Calculated properties

formula  system  method  remark  result
the aqueous cleavage of the Si-N bond of SiF3-NHSi(NH2)3 (a cluster model of silicon nitride) by HF with H3O⁺  3 further explicit waters, etchant at 1 mol/L, its parts already together, associative path  PBE0-D3(BJ)/SMD//B3LYP-D4  this method missed its lab check  Gibbs free energy of the third intermediate (adduct) relative to the separated reactants at 25 °C -83.4 kJ mol⁻¹; Gibbs free energy of the fourth intermediate (adduct) relative to the separated reactants at 25 °C -73.9 kJ mol⁻¹; G(TS5, Si–N cleavage) − G(separated reactants) at 25 °C -65.3 kJ mol⁻¹; relative Gibbs energy of the post-reaction complex (25 °C, separated reactants as zero) -99.1 kJ mol⁻¹
Sc-O bond-breaking step in the wet etch of Sc(OH)2(H2O)-OSi(OH)3 (cluster model of Sc silicate) by aqueous H2O2 (O-O bond retained)  extra explicit waters: 3, etchant: 1 M, path: new group binds to the metal first  LC-ωPBE-D3(BJ)/SMD//B3LYP-D4  this method missed its lab check; includes the metal's uptake of water; the metal may hold too few waters; forms with a further bridge, which can be much lower, were left out  free-energy change from the separated reactants to the third intermediate at 25 °C (scissile bond intact, incoming non-water group coordinated to the metal) -16.1 kJ mol⁻¹; Gibbs free energy change at 25 °C on going from the separated reactants to transition state 4 (breaking of the Sc-O bond) -4.2 kJ mol⁻¹; relative Gibbs energy of the post-reaction complex (25 °C, separated reactants as zero) -29.5 kJ mol⁻¹